Calculated properties

| formula | symmetry | case | functional | remark | E_surf [J/m²] |
|---|---|---|---|---|---|
| UIrSn | P6̄2m | (101̄0) surface plane, 18.9 Å thin film | PBEsol | - | 1.58 |
| LiGaSi | F-43m | (110) surface, 22.6 Å film | HSE06 | doubtful: it includes the strain energy of another functional's geometry | 0.91 |
| Mo₂Pd₃ | I4/mmm | (110) surface plane, 3.8 Å thin film | r2SCAN | - | 2.15 |
| AgPb₂ClBr₄ | C2/m | (100) surface plane, 5.9 Å thin film | MS1 | doubtful: it includes the strain energy of another functional's geometry | 0.24 |
| Ti₂Ru₅Al₃ | P2/m | (110) surface plane, 11.1 Å thin film | HSE06 | doubtful: it includes the strain energy of another functional's geometry | 2.95 |
| ScSeS | C2/m | (001) surface, 20.2 Å film | TM | doubtful: it includes the strain energy of another functional's geometry | 0.45 |
| Ba₂Au₆ZnGa | R3̄m | (112̄0) surface plane, 10.3 Å thin film | r2SCAN | - | 0.63 |
| Cs2TiClBr5 | I4mm | (100) surface, 7.5 Å film | r2SCAN+SOC | doubtful: it includes the strain energy of another functional's geometry | 0.10 |
| ScPdGa | P6̄m2 | (112̄0) surface plane, 8.7 Å thin film | PBEsol | - | 1.69 |
| La₂Rh₃Zn | P6₃/mmc | (101̄0) surface plane, 9.6 Å thin film | HSE06 | doubtful: it includes the strain energy of another functional's geometry | 1.27 |
| MgY₃Ir₂RhZn₂ | Amm2 | (010) surface plane, 12.3 Å thin film | PBEsol | - | 1.58 |
| GdSi | Pnma | (010) surface plane, 5.8 Å thin film | HSE06 | doubtful: it includes the strain energy of another functional's geometry | 1.14 |
| Sr₂Pt₂Al₃ | C2/m | (100) surface plane, 14.6 Å thin film | SOGGA | doubtful: it includes the strain energy of another functional's geometry | 1.17 |
| ordered SnSi₁.₅Ge₀.₅C₂ | Imm2 | (010) surface plane, 5.1 Å thin film | PBEsol | - | 1.47 |
| Ba₂NiGe | R3m | (112̄0) surface plane, 8.5 Å thin film | PBEsol | - | 0.59 |
| Au2Zn3 | P-3m1 | (11-20) surface, 8.6 Å film | r2SCAN | - | 0.93 |
| Zr₄CoGa | P4/mcc | (101) surface plane, 6.2 Å thin film | vdW-DF-C09 | doubtful: it includes the strain energy of another functional's geometry | 2.12 |
| LaAgCu | C2/m | (100) surface plane, 8.1 Å thin film | HSEsol | doubtful: it includes the strain energy of another functional's geometry | 1.25 |
| Sc₄Te₄Se | C2/m | (110) surface plane, 3.8 Å thin film | LDA | doubtful: it includes the strain energy of another functional's geometry | 0.80 |
| BeAg₂SnS₄ | I4̄2m | (100) surface plane, 5.2 Å thin film | PBEsol | - | 0.62 |
| ordered FrBr₀.₈I₀.₂ | Immm | (100) surface plane, 5.2 Å thin film | HSEsol | doubtful: it includes the strain energy of another functional's geometry | 0.14 |
| VB | Pnma | (001) surface plane, 8.5 Å thin film | r2SCAN-L | doubtful: it includes the strain energy of another functional's geometry | 3.96 |
| BaZn2Sb2 | Pnma | (010) surface, 4.5 Å film | PBEsol | - | 0.53 |
| Mg₂Ni₄C | I4₁/amd | (001) surface plane, 16.8 Å thin film | PBEsol | - | 1.49 |